Computed values

1. CoCuAl4 (P3m1), Si substituting for Al (next to 9 Al and 3 Cu), 1 in 16: r2SCAN+rVV10 (remark: doubtful: it includes the strain energy of another functional's geometry) substitution energy E_sub 0.54 eV
2. Ni5Nb3Sb5 (C2, monoclinic), Mo replacing Nb (site 1 of 2), 1 out of 6: LDA (remark: doubtful: it includes the strain energy of another functional's geometry) substitution energy E_sub 1.43 eV
3. W2FeB2 (P4/mbm), Al substituting for B, 1 in 12: vdW-DF-cx (remark: doubtful: it includes the strain energy of another functional's geometry) substitution energy E_sub 3.17 eV
4. Al2Ca2Se5 (P-3m1, trigonal), Ge replacing Al, 1 out of 8: r2SCAN+D3(BJ) substitution energy E_sub 2.34 eV
5. Al4GaAsSb4 (R3m, rhombohedral), Si replacing Sb (site 3 of 4), 1 out of 28: LDA (remark: doubtful: it includes the strain energy of another functional's geometry) substitution energy E_sub 1.12 eV
6. spinel TiS2, Ir replacing Ti, 1 out of 16: rMS-RPBEl (remark: doubtful: it includes the strain energy of another functional's geometry) substitution energy E_sub 3.67 eV
7. VTiMnSe4 (P1, triclinic), Cd replacing Ti, 1 out of 4: PET-OMat-S (machine-learned potential) substitution energy E_sub 2.49 eV
8. BaPd6Ge4 (P-6m2), Zn substituting for Ge (9-fold site), 1 in 12: r2SCAN+rVV10 substitution energy E_sub 0.01 eV
9. Zn4AgCa (F-43m, cubic), Zr replacing Ca, 1 out of 4: PBEsol (remark: doubtful) substitution energy E_sub 0.31 eV
10. CoRh4V4 (I4/mmm, tetragonal), Cu replacing Rh, 1 out of 12: HSE06 substitution energy E_sub 1.25 eV
11. Cu3N (Pm-3m, cubic), Mo replacing Cu, 1 out of 24: LDA substitution energy E_sub 2.27 eV
12. 4Hb-TaS2 (P63/mmc, hexagonal), Cd replacing Ta (site 2 of 2), 1 out of 12: r2SCAN+D3(BJ) substitution energy E_sub 3.75 eV
13. Zn2SeTe (P3m1, trigonal), Ga replacing Zn (next to 1 Se and 3 Te), 1 out of 18: PET-OMAD-S (machine-learned potential) substitution energy E_sub 0.45 eV
14. Ag3AsO4 (P-43n, cubic), Sc replacing As, 1 out of 4: MACE-MPA-0 (machine-learned potential) substitution energy E_sub -2.89 eV
15. Al2Pd (Fm-3m, cubic), Ru replacing Al, 1 out of 32: r2SCAN (remark: doubtful) substitution energy E_sub 2.27 eV
16. In8FeLa2 (P4/mmm, tetragonal), Mn replacing Fe, 1 out of 4: r2SCAN (remark: not the ground state) substitution energy E_sub -0.50 eV
17. Fe2CoGe (F-43m), Ru substituting for Fe (next to 4 Co and 4 Fe), 1 in 16: PET-OMat-S (machine-learned potential) substitution energy E_sub 1.14 eV
18. In2Si2O7 (C2/m), Hg substituting for In, 1 in 6: HSE06 substitution energy E_sub 5.44 eV
19. IrO2 (P42/mnm), Na substituting for Ir, 1 in 8: WC (remark: doubtful: it includes the strain energy of another functional's geometry) substitution energy E_sub 0.01 eV
20. stannite Cu2HgGeS4 (I-42m), Co substituting for Ge, 1 in 5: PET-OMat-S+D3(BJ) (machine-learned potential) substitution energy E_sub 0.82 eV
21. NiPt3Zr2Si4 (P-4m2, tetragonal), Pd replacing Ni, 1 out of 4: r2SCAN substitution energy E_sub 0.16 eV
22. full-Heusler GaMnCo2, Ru replacing Mn, 1 out of 8: PBEsol substitution energy E_sub 0.99 eV
23. Al2Ag2STe3 (C2, monoclinic), Br replacing S, 1 out of 4: rev-vdW-DF2 (remark: doubtful: it includes the strain energy of another functional's geometry) substitution energy E_sub 1.58 eV
24. Cs2HgSnTe4 (I-42m), In substituting for Hg, 1 in 4: r2SCAN (remark: doubtful) substitution energy E_sub -0.38 eV